With DFT (PBEsol), we obtain for tetragonal CsKH2I4 (#97) a bulk modulus of 10 GPa.

Calculations on monoclinic BaAg2IrF8 (#10) (biaxially strained by +3% in the (100) plane) with SevenNet-0 (machine-learned potential) yield an energy relative to the unstrained cell of 4.467 meV/atom and a mean in-plane stress, positive in tension of 1.246 GPa.

With r2SCAN+rVV10, we obtain for rhombohedral CdLa2MnO6 (#146) (ordered, space group R3, 71% unlike pairs) a net magnetic moment of 0.3 μB per atom.

With PBEsol+SOC, we obtain for L21 ZrCo2Ga (biaxially strained by +2% in the (001) plane) a density of states within about 0.2 eV of the Fermi level of 0.537 states/eV per atom, a largest spin moment on one atom of 0.555 μB and a largest orbital moment on one atom, in size of 0.024 μB.